According to DFT-r2SCAN, Bi1 Ga1 O6 S1 (P312, No. 149) (remark: doubtful: two programs disagree under PBEsol) has a static dielectric constant of 39.5.
At the DFT-PBEsol level, LiNa2CuO2 (I4/mmm) shows a static dielectric constant of 8.6.